We ran rSCAN on Rb<sub>2</sub>SbNbO<sub>6</sub> (space group Fm-3m, No. 225) (remark: doubtful) and found that its directionally averaged hole effective mass (harmonic mean) is 1.366 m_e.